| Compound | Case | Method | Remark | Kinetic isotope effect on the forward rate, hydrogen over deuterium (at 125 °C) | Kinetic isotope effect on the forward rate, hydrogen over deuterium (at 400 °C) | Kinetic isotope effect on the reverse rate, hydrogen over deuterium (at 125 °C) | Kinetic isotope effect on the reverse rate, hydrogen over deuterium (at 400 °C) |
|---|---|---|---|---|---|---|---|
| terminal O with a dangling bond, attached to one Si, near the interface of SiO2 on Si(111) in model 2 | 0.7 Å into the amorphous SiO2 from interface 2, total charge 0, reaction: O-H → bare O + H in a nearby bond | r2SCAN + harmonic transition-state theory | one path at one site in one model; only H's modes are counted; no tunnelling; not checked against measurements | 4.7 | 2.7 | 1.8 | 1.6 |
| threefold-coordinated C adatom in a hollow site, bonded to three Si and carrying a dangling bond, near SiO2 on the polar faces of 4H-SiC (model 3) | 0.5 Å into the amorphous SiO2 from interface 1, the Si face, (0001), of 4H-SiC against SiO2, total charge 0, reaction: C-H → H in one of that atom's back bonds | r2SCAN + harmonic transition-state theory | one path at one site in one model; only H's modes are counted, with one too many at the saddle; no tunnelling; the same calculation in HSE06 missed its lab check | 0.8 | 0.9 | 1.4 | 1.1 |
| host Al-O bond close to the interface of an amorphous Al2O3 film on amorphous Si3N4 | 1.1 Å into the amorphous Al2O3 from interface 1, total charge 0, reaction: Al-O + H2 → Al-H + H-O | r2SCAN + harmonic transition-state theory | one path at one site in one model; only H's modes are counted, with one too many at the saddle; no tunnelling; not checked against measurements | 0.9 | 1.1 | 1.4 | 1.2 |